First-principles data

transition-state theory on r2SCAN+rVV10 run on Ru (0001), bare, reaction RuO4 → RuO4* (between the inhibitors) at a full inhibitor layer of butanoic acid (bound by nPrCOOH → C4H7O2* + ½ H2; 6.3 per nm²), 1.57 nm² cell, gas at 10 Pa (remark: not checked against measurements; from a constrained structure, not a true saddle; the adsorbed precursor is ionized, so this holds only at about one per cell; the inhibitors move aside, over an unknown barrier; the top may be a constrained point on the way into the layer; with estimated vibrations) finished: log10 of the first-order pre-exponential factor for reaction of the adsorbed species in s⁻¹ at 250 °C = 12.1, log10 of the forward rate constant from the adsorbed state (s⁻¹) at 250 °C = -12.9